When the reaction H* + H* → H2(g) (recombinative desorption) at the two atoms of one dimer (Si-H and Si-H) on otherwise clean Si(001)-2×1 (2.36 nm² cell) is calculated with r2SCAN+rVV10 (remark: not checked against measurements), the reaction energy (to the separated products) is 2.10 eV, the reaction energy (to the adsorbed products, before desorption) is 2.04 eV and the desorption energy of the gaseous product is 0.06 eV.
When the complex formed by Hf-site Zr and interstitial H ($\mathrm{Zr_{Hf}}$–$\mathrm{H_{i}}$) in monoclinic hafnium oxide in P2$_1$/c, no. 14 (net spin 0 μB at charge +1 and 1 μB at charge 0) is calculated with HISS (remark: one charge is never the lowest (negative U); this method missed its lab check), the transition level above valence band (+1/0) is 5.81 eV and the transition level below conduction band (+1/0) is 0.77 eV.
When the reaction Ru(PhEt)(Et-chd) → Ru(PhEt)* + Et-chd (Ru(PhEt)(Et-chd) = (1-ethyl-1,4-cyclohexadiene)(ethylbenzene)ruthenium) at a full inhibitor layer of butanal (bound by butanal → C4H8O*; 0.9 per nm²) on amorphous Si$_3$N$_4$, surface groups: 4.3 NH$_2$/nm² + 4.3 NH/nm² (1.16 nm² cell) is calculated with rev-vdW-DF2//r2SCAN+rVV10 (remark: not checked against measurements; its edge-sharing tetrahedra may be unusually reactive; one patch of a glass that a learned potential made; the slab has a lower form), the reaction energy (from the separated reactants to the separated products) is 1.90 eV.
When gaseous NbH (name: niobium monohydride) is calculated with ωB97M-V//ωB97X-D3(BJ), the Nb 5s share of the orbital emptied by vertical ionization is 68 %, the Nb 4d share of the orbital emptied by vertical ionization is 27 %, the share of the orbital emptied by vertical ionization that lies outside the free atoms' occupied shells is 4 % and the root-mean-square radius of the orbital emptied by vertical ionization is 1.9 Å.